First-principles data

| Crystal | Symmetry | System | Theory | Remark | Result |
|---|---|---|---|---|---|
| Se2 Ti1 | - | 2D sheet, both in-plane lattice constants changed by -1.5% | vdW-DF-cx | - | lowest optical phonon at the zone centre (negative if imaginary) 118.5 cm⁻¹ |
| Pt3 S2 Se4 | #164 | uniaxial strain ∥ [11-20]: +0.75% | optB88-vdW | doubtful | density of states within about 0.2 eV of the Fermi level 0.164 states/eV per atom |
| Br1 F2 N1 Ti2 | #47 | - | PBEsol | - | density of states within about 0.2 eV of the Fermi level 0.386 states/eV per atom |
| Ge1 Ir3 Pt1 Si3 | #6 | - | PET-OMat-S (machine-learned potential) | - | shear modulus (Hill average) 80.46 GPa; Young's modulus (Hill average) 211.8 GPa |
| Heusler FeCo2Ge | Fm-3m | - | LDA | - | volume 10.9 Å³ per atom |
| NbGeO4 | P2/c | - | PBEsol | - | density 6.085 g/cm³; mean distance to the nearest neighbour 1.912 Å; lattice constant a 4.595 Å; lattice constant b 5.514 Å; lattice constant c 4.945 Å; β of the conventional cell 90.57 ° |
| Mo1 N2 Ti1 | #166 | at p = 12 GPa | r2SCAN | - | volume 9.5 Å³ per atom |
| P4 Ta3 V1 | #25 | - | LDA | - | density of states within about 0.2 eV of the Fermi level 0.200 states/eV per atom |